DFT-r2SCAN predicts that Pt5Ni3 (No. 123) (ferromagnetic) (remark: doubtful: it includes the strain energy of another functional's geometry) has a formation enthalpy of -0.12 eV per atom.
DFT-r2SCAN predicts that TaFe2P2 (No. 164) has a formation enthalpy of -0.45 eV per atom.
DFT-r2SCAN gives Cu2ZnSnSe4 (No. 31) a formation enthalpy of -0.47 eV per atom. Measurements on Cu2ZnSnSe4 (I-4) find a formation enthalpy of -391.91 kJ/mol (298 K, calorimetry from elements).
MS2 predicts that Co2Al3 (P-3m1) (remark: doubtful: it includes the strain energy of another functional's geometry) has a formation enthalpy of -0.40 eV per atom.
r2SCAN+SOC gives CuIn2BiSe2 (No. 119) a formation enthalpy of -0.32 eV per atom.
RPA@r2SCAN predicts that CsNa2PO4 (I-42m) (remark: doubtful: it includes the strain energy of another functional's geometry) has a formation enthalpy of -2.38 eV per atom.
DFT-PBEsol predicts that FeCoB2 (Amm2) has a formation enthalpy of -0.43 eV per atom.
rVV10 predicts that CaLaIrPt (No. 38) (remark: doubtful: it includes the strain energy of another functional's geometry) has a formation enthalpy of -0.77 eV per atom.
DFT-r2SCAN predicts that RbKCsP (No. 186) has a formation enthalpy of -0.26 eV per atom.
optB86b-vdW gives Ta4RhSi (No. 97) a formation enthalpy of -0.41 eV per atom.
WC gives InAlS3 (No. 161) a formation enthalpy of -0.83 eV per atom.
DFT-PBEsol gives Rb2ZrBr5Cl (No. 107) a formation enthalpy of -1.83 eV per atom.
DFT-r2SCAN gives In4N2PAs (No. 38) a formation enthalpy of -0.08 eV per atom.
DFT-PBEsol predicts that Cr6NiPt (No. 200) has a formation enthalpy of 0.02 eV per atom.
DFT-r2SCAN gives V2Pt3 (No. 139) a formation enthalpy of -0.60 eV per atom.
DFT-HSE06 predicts that Y3Ru2Pb (No. 123) has a formation enthalpy of -0.52 eV per atom.
SevenNet-l3i5 (machine-learned potential) predicts that VSn3S7Se (No. 156) (remark: doubtful: it includes the strain energy of another functional's geometry) has a formation enthalpy of -0.42 eV per atom.
DFT-r2SCAN predicts that HfRuRhIn (P-43m) has a formation enthalpy of -0.76 eV per atom.
PET-OMat-S (machine-learned potential) gives tetragonal AgInS2 a formation enthalpy of -0.45 eV per atom.
MACE-MPA-0 (machine-learned potential) predicts that Ca2In (No. 189) has a formation enthalpy of -0.36 eV per atom.
DFT-HSE06 gives AgCu2Sn5 (Cm) a formation enthalpy of 0.12 eV per atom.
r2SCAN+D3(BJ) gives Sn2SSe3 (No. 156) a formation enthalpy of -0.18 eV per atom.
DFT-PBEsol predicts that Pb3SnSeTe2S (No. 5) has a formation enthalpy of -0.40 eV per atom.
BEEF-vdW gives Ga4Sb3PS4 (Cm) (remark: doubtful: it includes the strain energy of another functional's geometry) a formation enthalpy of -0.38 eV per atom.
DFT-HSE06 predicts that Pb2CdSnTe4 (P2/m) (remark: doubtful: it includes the strain energy of another functional's geometry) has a formation enthalpy of -0.39 eV per atom.
DFT-HSE06 gives NbMo2SiC4 (P3m1) (P3m1 order with 10% unlike pairs) (remark: doubtful: it includes the strain energy of another functional's geometry) a formation enthalpy of 0.31 eV per atom.
DFT-r2SCAN gives HfZrTaSe6 (No. 8) (remark: doubtful: it includes the strain energy of another functional's geometry) a formation enthalpy of -1.32 eV per atom.
DFT-PBEsol gives Zr4InGa (C2/m) a formation enthalpy of -0.34 eV per atom.
DFT (LDA) predicts that BaSrHf2O6 (No. 121) (remark: doubtful: it includes the strain energy of another functional's geometry) has a formation enthalpy of -3.76 eV per atom.
DFT (LDA) gives Au6In2Sn (No. 12) (remark: doubtful: it includes the strain energy of another functional's geometry) a formation enthalpy of -0.09 eV per atom.
DFT-PBEsol gives FeTe (No. 194) a formation enthalpy of -0.01 eV per atom.
PET-OMat-S (machine-learned potential) gives MoCo2Ni (No. 123) a formation enthalpy of 0.01 eV per atom.